compound	space group	method	θD from the mean sound velocity [K]
GeTi2O6	C2	PBE	287.9